Simulation summary

Task: estimate the BEEF-vdW result for titanium aluminum gallium oxide (Ti4AlGaO2) (space group P-3m1, no. 164) (2 + 2 superlattice).
Answer: formation energy from the elements -1.5 eV per atom

Task: estimate the SG4 result for TiGeO4 (space group P21) (2 + 2 superlattice).
Answer: theoretical energy band gap 4.0 eV

Q: What does DFT-PBEsol give for iron nickel carbide (Fe3Ni3C2) (space group P312, no. 149) (2 + 2 superlattice)?
A: The electronic DOS in a window of about ±0.4 eV centered on the Fermi energy is 0.838 states/eV per atom and the spin polarisation near the Fermi level is -23.88 %.

Q: What does HISS give for Hf4Os2Al3In3 (space group P-6m2) (1 + 1 superlattice)?
A: The electronic DOS in a window of about ±0.4 eV centered on the Fermi energy is 0.457 states/eV per atom.

Q: What does DFT-PBEsol give for scandium carbide (Sc3C) (space group R-3m, no. 166)?
A: The formation energy from the elements is -0.3 eV per atom.

Task: estimate the DFT-PBEsol result for Au2Zn3Cu3 intermetallic (space group Pmmn, no. 59) (2 + 2 superlattice).
Answer: volume per atom 14 Å^3/atom

Q: What does MACE-MPA-0 (machine-learned potential) give for BCY10 (space group P2/m, no. 10) (1 + 1 superlattice)?
A: The formation energy from the elements is -0.1 eV per atom.

Q: What does DFT-PBEsol give for palladium platinum nickel silicide (PdPt2NiSi2) (space group P3m1, no. 156)?
A: The electronic DOS in a window of about ±0.4 eV centered on the Fermi energy is 0.317 states/eV per atom.